| compound | space group | system | method | remark | surface energy per unit area [J/m^2] |
|---|---|---|---|---|---|
| BaCuBiSe3 | P21/m | (010) surface, 10.4 Å film | r2SCAN+SOC | doubtful: it includes the strain energy of another functional's geometry | 0.5 |
| monoclinic Fe4 Ga1 Zn1 (1 1 0) | C2/m | thickness t = 14.0 Å | HSE06 hybrid DFT | doubtful: it includes the strain energy of another functional's geometry | 1.8 |
| VIr3 | P63/mmc | (10-10) surface, 9.4 Å film | r2SCAN meta-GGA | - | 3.1 |
| orthorhombic C1 Si1 V3 (0 0 1) | Pnma | thickness t = 22.2 Å | r2SCAN meta-GGA | - | 2.9 |
| tetragonal Pt2 Sc1 Zn1 (1 1 0) | P4/mmm | thickness t = 4.7 Å | DFT (PBEsol) | - | 1.3 |
| rhombohedral Pb4 S1 Se4 Sn1 (11-20) | R3m | thickness t = 6.4 Å | r2SCAN meta-GGA | - | 0.4 |
| orthorhombic Hf1 Ni2 Si2 Ti1 (1 0 0) | Pmn21 | thickness t = 3.7 Å | SevenNet-0 (machine-learned potential) | - | 1.9 |
| tetragonal Hf1 Sc1 Zn2 (1 1 0) | P4/mmm | thickness t = 9.2 Å | r2SCAN meta-GGA | - | 1.6 |
| tetragonal Mg1 Ru2 V1 (1 1 0) | P4/mmm | thickness t = 8.4 Å | DFT (PBEsol) | - | 2.4 |
| orthorhombic Al2 Ga1 P1 Sb2 (1 0 0) | Imm2 | thickness t = 4.2 Å | r2SCAN+SOC | doubtful: it includes the strain energy of another functional's geometry | 0.5 |
| orthorhombic Cu2 In1 (0 0 1) | Cmcm | thickness t = 10.7 Å | r2SCAN meta-GGA | - | 1.0 |
| Ir2ZnGa | P4/mmm | (110) surface, 10.6 Å film | vdW-DF-C09 | doubtful: it includes the strain energy of another functional's geometry | 2.5 |